First-principles data

Hf₂Ni₃Al₅ (Fm-3m) / r²SCAN / shear modulus G: 64 GPa / Young modulus: 167 GPa
Pt₃Cd₂Ge (R-3m) / r²SCAN / shear modulus G: 51 GPa / Young modulus: 140 GPa
CaPbAl4O8 (P21) / r²SCAN / shear modulus G: 45 GPa / Young modulus: 114 GPa
LaIr₅ (P6/mmm) / GGA-PBEsol / shear modulus G: 93 GPa / Young modulus: 248 GPa
Nd2Pd5Ge2 (P4/mmm) / r²SCAN / shear modulus G: 43 GPa / Young modulus: 115 GPa
Pb₄TiO₆ (Cc) / r²SCAN / shear modulus G: 16 GPa / Young modulus: 41 GPa
MnGa₁₁Se₃₀ (P1) / r2SCAN+rVV10 / shear modulus G: 14 GPa / Young modulus: 35 GPa
CrNi₁₅Sb₄ (P4/mmm) / r²SCAN / shear modulus G: 79 GPa / Young modulus: 208 GPa
CsRe(PO₄)₂ (P-3) / r²SCAN / shear modulus G: 25 GPa / Young modulus: 59 GPa
K₂CaBr₄ (Pbam) / r2SCAN+rVV10 / shear modulus G: 9 GPa / Young modulus: 24 GPa
NdZnPO (R-3m) / r2SCAN+rVV10 / shear modulus G: 58 GPa / Young modulus: 148 GPa
TaRuPd₂ (I4/mmm) / r²SCAN / shear modulus G: 108 GPa / Young modulus: 283 GPa
La₄Ir₂I (R-3m) / r2SCAN+D4 / shear modulus G: 16 GPa / Young modulus: 41 GPa
zircon-type YVO₄ / r2SCAN+rVV10 / shear modulus G: 53 GPa / Young modulus: 142 GPa [measured: Young's modulus = 133 GPa]
FeCo₃Al₂ (P-3m1) / r²SCAN / shear modulus G: 117 GPa / Young modulus: 292 GPa
kermesite (Sb₂OS₂) / r2SCAN+D4 / shear modulus G: 19 GPa / Young modulus: 44 GPa